Formula & System & Theory & Remark & ¹¹⁵In nuclear quadrupole coupling constant (C_Q) [MHz] & EFG asymmetry parameter η \\
\hline
amorphous InGaZnO4 of low density (5.24 g/cm³) & In atom (neighbours O at 2.05, 2.05, 2.06, 2.21 and 2.30 Å; nearest metal Zn at 3.12 Å; 2.61 Å from the defect) at interstitial H (charge +1; as a hydroxyl; nearest metals In at 2.6 Å, In at 2.7 Å, In at 2.7 Å, Zn at 2.7 Å and Zn at 3.6 Å) & r2SCAN meta-GGA & such values missed their lab check, which had only other elements; a learned potential made the glass & -230 & 0.72 \\